Calculated properties

r2SCAN and r2SCAN+rVV10 run on trigonal P (P-3m1) finished: static dielectric constant = 8.8; vs observed: P (yellow (white) phosphorus, I-43m): static permittivity 4.1
r2SCAN + spin-orbit coupling run on rhombohedral CdIn₄P₄Se (R3m) (remark: The undoped crystal's own electrons and holes change the coefficient by 10 μV/K or more up to 10¹⁸ per cm³ at 900 K, and the second set's often at heavier doping and lower temperature too. Those values hang on the gap, and on giving electrons and holes the same relaxation time. r2SCAN usually makes a gap too narrow. HSE06 gives these bands a gap of 1.24 eV) finished: undoped conductivity over relaxation time (600 K) = 0.00064 ×10¹⁸ per Ω m s, undoped conductivity over relaxation time (900 K) = 0.020 ×10¹⁸ per Ω m s
DFT (r2SCAN) run on GaAl3N4 (Pm), at 300 K finished: lattice thermal conductivity (a) = 120 W/(m K), lattice thermal conductivity (b) = 180 W/(m K), lattice thermal conductivity (c) = 130 W/(m K)
r2SCAN+U run on monoclinic La₂CoHfO₆ (P2₁/c), absolute temperature 300 K finished: cubic forces at classical thermal displacements percent of harmonic = 15, four phonon percent of heat carrying phonons scattering = 6, tunnelling percent of conductivity = 11
DFT (r2SCAN) run on CdSiN2 (I-42d) finished: electronic permittivity = 5.35, ionic permittivity = 5.67, refractive index = 2.31, birefringence = 0.063, reflectance below the gap = 0.157, electronic polarisability = 6.65 Å³ per formula unit
DFT (r2SCAN) run on tetragonal WSi₂, absolute temperature 600 K (remark: metallic, and in good metals electrons carry most of the heat; by r2SCAN, their part is 71 W/(m K) at 300 K; the lattice part leaves out scattering by electrons, so may be too high) finished: lattice thermal conductivity (a) = 12 W/(m K), lattice thermal conductivity (b) = 12 W/(m K), lattice thermal conductivity (c) = 18 W/(m K)
DFT (r2SCAN) run on barite-type BaBeF₄ finished: energy above hull = 0.0 meV/atom, cohesive energy = 5.50 eV/atom, density = 4.49 g/cm³
r2SCAN+U run on tetragonal ZnNi₂F₆ (P4₂/mnm), absolute temperature 600 K finished: frequency below which heat is carried in 100 nm grains (50%) = 94 cm-1, frequency below which heat is carried in 100 nm grains (90%) = 212 cm-1
HSE06 + spin-orbit coupling run on BaCuSeF (P4/nmm), electrons finished: highest power factor over relaxation time (with a coefficient of at least 100 microvolt per K, 600 K) = 11 ×10¹⁰ W/(m K² s), highest power factor over relaxation time (with a coefficient of at least 100 microvolt per K, 900 K) = 23 ×10¹⁰ W/(m K² s)
r2SCAN+U run on tetragonal CoGaCrO₄ (P4₁22) finished: highest phonon frequency = 693 cm-1, mean phonon frequency = 386 cm-1, Debye temperature of the mean phonon frequency = 741 K, widest phonon gap = 0 cm-1, zero point energy = 71.9 meV/atom, isochoric specific heat at 298 K = 0.528 J/(g K)
hybrid DFT (HSE06) run on AgPdF6 (Cc) finished: electronic permittivity = 3.66, refractive index = 1.91, birefringence = 0.116, reflectance below the gap = 0.098, electronic polarisability = 11.8 Å³ per formula unit
DFT (r2SCAN) run on LaRhO3 (Pnma), at 600 K finished: lattice thermal conductivity (a) = 3.1 W/(m K), lattice thermal conductivity (b) = 3.0 W/(m K), lattice thermal conductivity (c) = 3.1 W/(m K)